Calculated properties

SrIr2GaSi in P4/nmm, (102) face / r2SCAN meta-GGA / surface energy γ: 1.38 J/m^2
Th5SiSe4 in Immm / r2SCAN meta-GGA / magnetic moment per atom: 0.00 μB per atom
ZrSi2O6 in C2/c / G₀W₀@r2SCAN, before the exciton / calculated QP gap Eg (G₀W₀, no e–h interaction): 8.37 eV
YPtGa in Pnma / r2SCAN meta-GGA / magnetic moment per atom: 0.00 μB per atom
C15 HfMo2 / r2SCAN meta-GGA / modulus of elasticity in shear: 71 GPa / tensile modulus: 192 GPa
Mg5VO6 in C2/m / r2SCAN+U / largest atom-resolved magnetic moment: 2.24 μ_B / Js: 0.00 T / energetic preference for ferromagnetism over the lowest-lying alternative ordering: -4 meV per magnetic atom
CuGeAsTe in Pmn21 / r2SCAN+rVV10 / formation energy from the elements: -0.07 eV per atom
Zn4SeS3 in R3m / r2SCAN meta-GGA / formation energy from the elements: -0.94 eV per atom
Ag2BeSnTe4 in I-4 / r2SCAN+rVV10 / modulus of elasticity in shear: 17 GPa / tensile modulus: 47 GPa
chalcopyrite BeSnAs2 in I-42d / r2SCAN meta-GGA / atomic volume: 22.2 A^3/atom
Dy2Fe12Al5 in R3m / r2SCAN meta-GGA / calculated density: 6.86 g/cm³ / ΔE vs. competing phases: 62 meV/atom / DOS at the Fermi level: 0.64 per eV per atom
pyrochlore Hg2Ru2O7, double counting: fixed, bands: pbesol, kelvin: 600 / PBEsol+DMFT at 600 K with a fixed double counting, paramagnetic / DMFT bandgap Eg in the PM phase: 0.0 eV / DMFT mass enhancement 1/Z: 2.07 / DMFT electronic specific heat coefficient per formula unit: 50.0 mJ/(mol K²) / largest long-lived local moment along one axis in paramagnetic DMFT: 1.10 μ_B / largest instantaneous local magnetic moment along one axis from DMFT: 1.93 μ_B
Sr6Cu3N5 in P42mc / r2SCAN meta-GGA / calculated density: 4.79 g/cm³ / ΔE vs. competing phases: -14 meV/atom / cohesive energy (E_coh): 3.93 eV per atom
AgGaGeS4 in P1 / r2SCAN meta-GGA / atomic volume: 23.0 A^3/atom
Li2NiSiO4 in Pmn21 / r2SCAN+U / largest atom-resolved magnetic moment: 1.66 μ_B / Js: 0.00 T / energetic preference for ferromagnetism over the lowest-lying alternative ordering: -7 meV per magnetic atom
Ag2CdSiO4 in I-4 / HSE06 hybrid DFT / calculated direct gap Eg^dir: 2.22 eV
Zn2V3O8 in P63mc / r2SCAN+U / formation energy from the elements: -2.21 eV per atom
MgMnO3 in R-3 / r2SCAN meta-GGA / formation energy from the elements: -2.46 eV per atom
Ca2ZrF8 in I-42m / r2SCAN meta-GGA / magnetic moment per atom: 0.00 μB per atom
HfV3O9 in Cc / r2SCAN+U / K0: 37 GPa
Cd2Sn2AsP3 in C2 / r2SCAN meta-GGA / magnetic moment per atom: 0.00 μB per atom
Ga4SiO8 in C2/m / r2SCAN meta-GGA / modulus of elasticity in shear: 89 GPa / tensile modulus: 231 GPa
YGa3S6 in R-3 / HSE06 hybrid DFT / calculated energy gap: 2.23 eV
inverse spinel NiFe2O4 in Imma / G₀W₀@HSE06 / minimum spin-conserving direct band gap (HSE06+G0W0): 3.45 eV / energy separation between spin-up and spin-down conduction band minima from one-shot GW on HSE06: 0.69 eV / G0W0 quasiparticle band gap with an HSE06 starting point: 3.32 eV / valence band edge spin splitting (HSE06+G0W0): 0.10 eV
Ba5Ti4MoO15 in Cmmm / r2SCAN+U / formation energy from the elements: -3.25 eV per atom
Ti3Si2 in P4/mbm / r2SCAN with the coupling to phonons / Sommerfeld constant γ from r2SCAN: 11.20 mJ/(mol K²)
Na2PtSe2 in Cmc21 / AMSET (on r2SCAN's bands) / electron mobility in the cell: 23.5 cm²/Vs / hole mobility μp in the solar cell: 6.0 cm²/Vs
W3O8 in Cmmm / r2SCAN meta-GGA / average potential for lithium uptake down to 0.05 V: 1.40 V / specific capacity for lithium down to 0.05 V: 631 mAh/g / volume expansion on discharge to 0.05 V vs. Li metal: 90 %
Cd3ZnSe4 in P-43m / r2SCAN+rVV10 / modulus of elasticity in shear: 17 GPa / tensile modulus: 46.8 GPa
Ca2NI in R-3m / HSE06 hybrid DFT / calculated energy gap: 3.34 eV
SnI2Cl2 in C2/c, (10-1) surface / r2SCAN+rVV10 / surface energy γ: 0.11 J/m^2
Pb2Ti4O9F2 in C2/m, (10-1) face / r2SCAN+rVV10 / surface energy γ: 0.85 J/m^2